Calculated properties

theta-Al2O3 in C2/m, F on O's site next to Hf on Al's site, in its lowest form at each charge / DFT-HSE06 (remark: not checked against measurements) / ΔV_rel (q = -1, EF = EV) 15.2 Å^3 / relaxation volume in charge state -1 with the Fermi level at the conduction band minimum 8.0 Å^3
tetragonal zirconium trialuminide in I4/mmm, free-standing [110] NW (diameter 0.96 nm), Strukturbericht D0₂₃, 24 atoms per translational repeat, stoichiometry Al18Zr6, at 300 K, longitudinal current / PBEsol on rescaled r²SCAN geometries (remark: not checked against measurements; functionals differ widely on its moments) / G_ball (ΔEF = -0.2 eV) 2.84 G₀ / G_ball (ΔEF = -0.1 eV) 1.84 G₀ / G_ball (ΔEF = +0.1 eV) 4.71 G₀ / G_ball (ΔEF = +0.2 eV) 3.98 G₀
Mn at the Σ9 (114)[1-10] symmetric tilt grain boundary in fcc Ir, substituting for Ir, 0.8 solute atoms per nm² / DFT-r2SCAN (remark: a lower structure may exist) / nearest-neighbor Mn-Ir distance (shortest) 2.69 Å / net Bader charge of the Mn solute atom 1.06 e / increase in normal expansion over the pure, solute-free grain boundary 0.00 Å / local magnetic moment on the Mn solute 3.87 Bohr magnetons
Ru in P63/mmc, Mg-O pair (Mg on Ru's site and interstitial O), 96-site supercell, 3.11 Å apart, sharing 2 host neighbours, O beside 4 Ru / DFT-r2SCAN / shortest O-Ru interatomic distance 1.88 Å
tetragonal diplatinum silicide in I4/mmm, freestanding 0.61 nm (112) film, conduction along [1-10] at 300 K, 3 atomic planes thick / DFT-r2SCAN (remark: not checked against measurements) / Sharvin conductance per width GSh/W at a Fermi-level offset of -0.2 eV 2.44 G₀/nm / Sharvin conductance per width GSh/W at a Fermi-level offset of -0.1 eV 2.47 G₀/nm / Sharvin conductance per width GSh/W at a Fermi-level offset of +0.1 eV 2.59 G₀/nm / Sharvin conductance per width GSh/W at a Fermi-level offset of +0.2 eV 3.05 G₀/nm
amorphous Ga-Zn oxide (Ga:Zn = 1:2), O atom (bonded to 1 Ga and 3 Zn; 3.66 Å from the defect) at interstitial H (charge +1; as a hydroxyl; nearest metals Ga at 2.5 Å, Zn at 2.6 Å, Zn at 2.7 Å, Ga at 2.8 Å and Zn at 3.0 Å) / DFT-r2SCAN (remark: not checked against measurements; a learned potential made the glass; includes a lasting rearrangement of the glass; without the cell's charged background, about 0.2 eV higher per unit of positive charge; with the core hole its sign may differ) / initial-state O 1s core-level binding energy shift relative to the O average in the defect-free film 0.36 eV / O 1s binding energy shift without final-state effects, relative to the same atom in the absence of the defect 0.16 eV
monoclinic HfO2 in P21/c, Zr on Hf's site next to interstitial O, charge -1, spin 1/2, about C1 symmetry, nucleus: Hf with 8 O at 2.05 to 2.32 Å, 2.18 Å from the atom with the most spin / r²SCAN on HSE06 geometries (remark: this charge is never the stable one; the isotropic part lacks core polarization) / A_iso(¹⁷⁷Hf) -19.4 MHz / ¹⁷⁷Hf anisotropic hyperfine parameter b (A∥ = a + 2b) -0.64 MHz
α-cristobalite SiO2(101) surface, reconstructed and NH2-decorated, after 0.6 NH2/nm² were exchanged for F, 1.63 nm² surface cell / HSE06//r²SCAN+rVV10 (remark: the surface is metastable, as it has a lower form) / valence band maximum of the slab's upper half relative to vacuum -6.58 eV / CBM of the slab's upper half vs. vacuum -0.65 eV
wurtzite ZnO in P63mc, C on O's site, net spin 0 μB at charge +4 and 1 μB at charge +3 / DFT-r2SCAN (remark: the same atoms are lower as another defect; one charge is never the lowest (negative U); an unsure charge correction; such barriers missed their lab check, and real ones can be far lower) / classical hole capture barrier at charge +3 from the configuration coordinate diagram 0.14 eV
Fe_3/GaN(10-10) (clean surface), lowest-energy geometry found, no chemical reaction with the support / rev-vdW-DF2 (remark: the same calculation in r2SCAN+rVV10 missed its lab check; a cluster changed between flat and heaped in this method) / E_form per atom (vs. bulk metal) 1.54 eV / binding energy per atom relative to free atoms (positive = bound) 3.49 eV
reaction MoH2Cp2(g) + 2 SiH3N(CH3)2(g) → MoSi2(s) + 2 CpH(g) + 2 CH3NCH2(g) + 4 H2(g) / RPBE//rev-vdW-DF2 (remark: this method missed its lab check, putting depositions too far uphill) / reaction energy from total electronic energies 0.86 eV / thermodynamic driving force as ΔG of reaction at 200 °C, each gas at 1 bar -2.62 eV / thermodynamic driving force as ΔG of reaction at 300 °C, each gas at 1 bar -3.27 eV / thermodynamic driving force as ΔG of reaction at 400 °C, each gas at 1 bar -3.91 eV
zinc-blende SiGe, mercury dopant on a silicon site (Hg_Si), an ordered alloy, charge -1, spin 1/2, about Cs symmetry, nucleus: Si with 4 Ge at 2.40 Å, 5.97 Å from the atom with the most spin, mean of 2 alike / DFT-HSE06 (remark: sensitive to the k-mesh; the isotropic part lacks core polarization) / isotropic HFCC of ²⁹Si -8.35 MHz / axial spin-dipolar term b of the ²⁹Si A-tensor (A∥ = a_iso + 2b) -2.15 MHz